Calculated properties

| Compound | Symmetry | Theory | Average distance d_avg from Mo to the 6 nearest atoms [Å] | Average distance d_avg from W to the 6 nearest atoms [Å] |
|---|---|---|---|---|
| monoclinic VW2MoSe5Te3 | #6 | r2SCAN+D3(BJ) | 2.622 | 2.593 |